aqueous cleavage of the Si-O bond of Si(CH3)2-O in the ring Si(CH3)2O(SiH2O)2 (a cluster model of a low-k organosilicate) by water (helped by H3PO4), 3 further explicit waters, etchant at 1 mol/L, direct path with no adduct by ωB97M-V/C-PCM//B3LYP-D4 (remark: this method missed its lab check) -> Gibbs free energy of the reactant complex relative to the separated reactants at 25 °C 31.6 kJ/mol, ΔG_TS vs. isolated reactants (Si–O formation + Si–O scission + 2 H transfers, T = 25 °C) 99.1 kJ/mol, G_rel of the product complex (25 °C, reference: infinitely separated reactants) 25.1 kJ/mol